InGaZnO4 (amorphous), In atom (neighbours O at 2.07, 2.11, 2.12, 2.15 and 2.24 Å; nearest metal Zn at 3.02 Å; 4.77 Å from the defect) at an O vacancy (charge +1; the missing O was bonded to 1 In and 3 Ga; nearest metals Ga at 2.0 Å, Ga at 2.3 Å, Ga at 2.4 Å, In at 2.5 Å and Ga at 3.7 Å) by HSE06 on r²SCAN geometries (remark: a learned potential made the glass; it may ionize in a larger cell; this form is never the stable one in HSE06) => site-projected s spin magnetisation (PAW sphere) 0.010 electrons, p-electron spin moment of the atom within its PAW sphere 0.002 electrons, n_d↑ − n_d↓ in the atom's PAW sphere 0.000 electrons
Ga-Zn-O in the amorphous phase (Ga:Zn at. ratio 1:5), Ga atom (neighbours O at 1.83, 1.85 and 1.87 Å; nearest metal Zn at 2.68 Å; 1.53 Å from the defect) with the most spin in its sphere at an O vacancy (charge +1; the missing O was bonded to 1 Ga and 3 Zn; nearest metals Ga at 1.5 Å, Zn at 1.9 Å, Zn at 2.2 Å, Zn at 2.3 Å and Zn at 3.4 Å) by r2SCAN meta-GGA (remark: a learned potential made the glass; this form is never the stable one in HSE06) => site-projected s spin magnetisation (PAW sphere) 0.055 electrons, p-electron spin moment of the atom within its PAW sphere 0.096 electrons, n_d↑ − n_d↓ in the atom's PAW sphere 0.013 electrons
In-Ga-O in the amorphous phase (In:Ga at. ratio 1:2), In atom (neighbours O at 2.05, 2.12, 2.13, 2.13 and 2.32 Å; nearest metal In at 3.35 Å; 3.89 Å from the defect) at an O vacancy holding one H (charge 0; as H on metal; the missing O was bonded to 3 In and 1 Ga; nearest metals Ga at 1.8 Å, In at 2.2 Å, In at 2.4 Å, In at 2.8 Å and Ga at 3.0 Å) by HSE06 on r²SCAN geometries (remark: a learned potential made the glass; this form is never the stable one in HSE06) => site-projected s spin magnetisation (PAW sphere) 0.003 electrons, p-electron spin moment of the atom within its PAW sphere 0.002 electrons, n_d↑ − n_d↓ in the atom's PAW sphere 0.000 electrons
In-Ga-Zn oxide (amorphous, 1:3:2 metal atomic ratio), Zn atom (neighbours O at 1.94, 1.97, 2.01 and 2.02 Å; nearest metal Ga at 3.17 Å; 5.7 Å from the defect) at an O vacancy holding one H (charge 0; as H on metal; the missing O was bonded to 1 In, 1 Ga and 2 Zn; nearest metals Ga at 1.6 Å, Zn at 1.9 Å, In at 2.6 Å, Zn at 2.6 Å and Zn at 3.6 Å) by r2SCAN meta-GGA (remark: a learned potential made the glass; it may ionize in a larger cell; this form is never the stable one in HSE06) => site-projected s spin magnetisation (PAW sphere) 0.004 electrons, p-electron spin moment of the atom within its PAW sphere 0.002 electrons, n_d↑ − n_d↓ in the atom's PAW sphere 0.002 electrons
In-Ga-Zn oxide (amorphous, 1:2:1 metal atomic ratio), O atom (neighbours In at 2.09 Å (which has 4 O), In at 2.11 Å (5 O), Zn at 2.16 Å (4 O), In at 2.25 Å (6 O); 3.73 Å from the defect) at an O vacancy holding one H (charge 0; as H on metal; the missing O was bonded to 1 In and 2 Zn; nearest metals Zn at 1.8 Å, Zn at 1.8 Å, In at 2.6 Å, Ga at 3.3 Å and Ga at 3.7 Å) by HSE06 on r²SCAN geometries (remark: a learned potential made the glass; this form is never the stable one in HSE06) => site-projected s spin magnetisation (PAW sphere) 0.008 electrons, p-electron spin moment of the atom within its PAW sphere 0.063 electrons
amorphous In-Zn oxide (In:Zn = 1:3), In atom (neighbours O at 2.09, 2.13, 2.16, 2.17 and 2.29 Å; nearest metal Zn at 3.00 Å; 2.59 Å from the defect) at an O vacancy (charge +1; the missing O was bonded to 1 In and 3 Zn; nearest metals Zn at 1.8 Å, Zn at 2.0 Å, Zn at 2.4 Å, In at 2.6 Å and Zn at 3.1 Å) by HSE06 on r²SCAN geometries (remark: a learned potential made the glass; it may ionize in a larger cell; this form is never the stable one in HSE06) => site-projected s spin magnetisation (PAW sphere) 0.004 electrons, p-electron spin moment of the atom within its PAW sphere 0.001 electrons, n_d↑ − n_d↓ in the atom's PAW sphere 0.002 electrons
Ga-Zn-O in the amorphous phase (Ga:Zn at. ratio 5:1), O atom (neighbours Ga at 1.84 Å (which has 3 O), Ga at 1.87 Å (4 O), Zn at 2.20 Å (5 O), Zn at 2.23 Å (5 O); 2.95 Å from the defect) at an O vacancy (charge +1; the missing O was bonded to 3 Ga; nearest metals Ga at 1.7 Å, Ga at 1.9 Å, Ga at 2.1 Å, Ga at 2.8 Å and Zn at 3.1 Å) by LAK on r²SCAN geometries (remark: a learned potential made the glass; this form is never the stable one in HSE06) => site-projected s spin magnetisation (PAW sphere) 0.004 electrons, p-electron spin moment of the atom within its PAW sphere 0.058 electrons
amorphous Ga-Zn oxide (Ga:Zn = 1:1), Zn atom (neighbours O at 1.98, 1.99, 2.04 and 2.07 Å; nearest metal Ga at 2.87 Å; 4.38 Å from the defect) at an O vacancy holding one H (charge 0; as H on metal; the missing O was bonded to 2 Ga and 2 Zn; nearest metals Ga at 1.8 Å, Ga at 1.8 Å, Zn at 2.3 Å, Zn at 2.3 Å and Zn at 3.5 Å) by HSE06 on r²SCAN geometries (remark: a learned potential made the glass; this form is never the stable one in HSE06) => site-projected s spin magnetisation (PAW sphere) 0.003 electrons, p-electron spin moment of the atom within its PAW sphere 0.000 electrons, n_d↑ − n_d↓ in the atom's PAW sphere 0.001 electrons
amorphous In-Ga-Zn oxide (In:Ga:Zn = 1:1:2), In atom (neighbours O at 2.03, 2.13, 2.22, 2.23, 2.28 and 2.31 Å; nearest metal Zn at 3.14 Å; 4.95 Å from the defect) at an O vacancy holding one H (charge 0; as H on metal; the missing O was bonded to 3 In and 1 Zn; nearest metals Zn at 1.9 Å, In at 2.2 Å, In at 2.8 Å, In at 3.4 Å and Zn at 3.8 Å) by HSE06 on r²SCAN geometries (remark: a learned potential made the glass; this form is never the stable one in HSE06) => site-projected s spin magnetisation (PAW sphere) 0.002 electrons, p-electron spin moment of the atom within its PAW sphere 0.001 electrons, n_d↑ − n_d↓ in the atom's PAW sphere 0.000 electrons
Ga-Zn-O in the amorphous phase (Ga:Zn at. ratio 2:1), Ga atom (neighbours O at 1.85, 1.85, 1.86 and 1.87 Å; nearest metal Zn at 2.82 Å; 7.81 Å from the defect) at an O vacancy holding one H (charge 0; as H on metal; the missing O was bonded to 2 Ga and 1 Zn; nearest metals Ga at 1.9 Å, Ga at 2.0 Å, Zn at 2.1 Å, Ga at 2.6 Å and Zn at 3.1 Å) by HSE06 on r²SCAN geometries (remark: a learned potential made the glass; this form is never the stable one in HSE06) => site-projected s spin magnetisation (PAW sphere) 0.004 electrons, p-electron spin moment of the atom within its PAW sphere 0.004 electrons, n_d↑ − n_d↓ in the atom's PAW sphere 0.001 electrons
In-Ga-Zn oxide (amorphous, 2:3:1 metal atomic ratio), In atom (neighbours O at 2.10, 2.15, 2.20, 2.21, 2.21 and 2.31 Å; nearest metal Ga at 2.88 Å; 4.53 Å from the defect) at an O vacancy (charge +1; the missing O was bonded to 2 In and 1 Ga; nearest metals Ga at 1.6 Å, In at 2.5 Å, In at 2.6 Å, Zn at 2.9 Å and Ga at 2.9 Å) by r2SCAN meta-GGA (remark: a learned potential made the glass; this form is never the stable one in HSE06) => site-projected s spin magnetisation (PAW sphere) 0.003 electrons, p-electron spin moment of the atom within its PAW sphere 0.001 electrons, n_d↑ − n_d↓ in the atom's PAW sphere 0.000 electrons
In-Ga-Zn oxide (amorphous, 2:1:3 metal atomic ratio), In atom (neighbours O at 2.07, 2.09, 2.16 and 2.51 Å; nearest metal Ga at 2.96 Å; 2.2 Å from the defect) at an O vacancy holding one H (charge 0; as H on metal; the missing O was bonded to 2 In, 1 Ga and 1 Zn; nearest metals Zn at 2.1 Å, In at 2.2 Å, In at 2.2 Å, Ga at 2.2 Å and Zn at 3.4 Å) by r2SCAN meta-GGA (remark: a learned potential made the glass; this form is never the stable one in HSE06) => site-projected s spin magnetisation (PAW sphere) 0.045 electrons, p-electron spin moment of the atom within its PAW sphere 0.063 electrons, n_d↑ − n_d↓ in the atom's PAW sphere 0.011 electrons